We ran r2SCAN with HSE06 band edges on Pt$_{3}$Zn/amorphous SiO$_{2}$ (remark: a learned potential made the glass; doubtful) and found that its hole barrier is 4.537 eV.
When Ta$_{3}$Ga/amorphous ZrO$_{2}$ is calculated with r2SCAN with HSE06 band edges (remark: a learned potential made the glass; doubtful), the hole barrier is 3.925 eV.
When single-layer Bi$_{2}$Se$_{3}$ contacted by VSe$_{2}$ is calculated with r2SCAN+rVV10 with HSE06 band edges (remark: this method failed a lab check: a barrier's change between two contacts, against spectra), the hole barrier is 1.145 eV.
We ran r2SCAN with hybrid band edges on amorphous In$_{0.6}$Si$_{0.4}$O$_{1.7}$ deposited on 4H-SiC (remark: a learned potential made the glass) and found that its hole barrier is 2.494 eV.
When amorphous Be0.6Ta0.4O1.6 on 4H-SiC is calculated with r2SCAN with hybrid band edges (remark: a learned potential made the glass), the hole barrier is 2.689 eV.
When amorphous Nd$_{0.7}$Y$_{0.3}$O$_{1.5}$ deposited on 4H-SiC is calculated with r2SCAN with hybrid band edges (remark: a learned potential made the glass; 4f levels left out), the hole barrier is 2.034 eV.
When IrMo/amorphous HfO$_{2}$ is calculated with r2SCAN with HSE06 band edges (remark: a learned potential made the glass; doubtful), the hole barrier is 3.637 eV.
We ran r2SCAN with HSE06 band edges on crystalline Re$_{3}$Ti/amorphous HfSiO$_{4}$, with 4.5 O/nm² at the interface (remark: a learned potential made the glass; doubtful) and found that its hole barrier is 4.12 eV.
When crystalline Cu/amorphous HfO$_{2}$ is calculated with r2SCAN with HSE06 band edges (remark: a learned potential made the glass; doubtful), the hole barrier is 3.759 eV.
When crystalline Ir3Ni on amorphous HfO2 with 4.5 O/nm² between them is calculated with r2SCAN with HSE06 band edges (remark: a learned potential made the glass; doubtful), the hole barrier is 2.467 eV.
We ran r2SCAN with HSE06 band edges on crystalline Sc/amorphous Al$_{2}$O$_{3}$, with 7 O/nm² at the interface (remark: a learned potential made the glass; doubtful) and found that its hole barrier is 5.201 eV.
We ran r2SCAN with HSE06 band edges on crystalline Pd$_{3}$Zr/amorphous HfO$_{2}$ (remark: a learned potential made the glass; doubtful) and found that its hole barrier is 3.775 eV.
We ran r2SCAN with HSE06 band edges on crystalline V$_{3}$TaC$_{4}$/amorphous HfO$_{2}$, with 2 O/nm² at the interface (remark: a learned potential made the glass; doubtful) and found that its hole barrier is 3.106 eV.
We ran r2SCAN with HSE06 band edges on Tc$_{3}$Ru/amorphous Al$_{2}$O$_{3}$ (remark: a learned potential made the glass; doubtful) and found that its hole barrier is 4.264 eV.
When crystalline Ta$_{3}$NbN$_{4}$/amorphous ZrO$_{2}$ is calculated with r2SCAN with HSE06 band edges (remark: a learned potential made the glass; doubtful), the hole barrier is 3.315 eV.
We ran r2SCAN with HSE06 band edges on HfPd/amorphous SiO$_{2}$ (remark: a learned potential made the glass; doubtful) and found that its hole barrier is 5.24 eV.